Simulation summary

r2SCAN predicts that Ba1 Mg1 N3 Ta1 (Cmcm) has a per-atom electron population of the occupied Ba(5p) states of 5.9, a centre of gravity of the occupied Ba 5p states with respect to the top of the valence band of -12.30 eV, a per-atom electron population of the occupied Ta(5d) states of 2.8, a centre of gravity of the occupied Ta 5d states with respect to the top of the valence band of -3.30 eV, a per-atom electron population of the occupied N(2p) states of 4.5 and a centre of gravity of the occupied N 2p states with respect to the top of the valence band of -2.27 eV.

r2SCAN predicts that PtCuAl2 (Fm-3m) has a cell volume per atom of 13.7 Å^3/atom.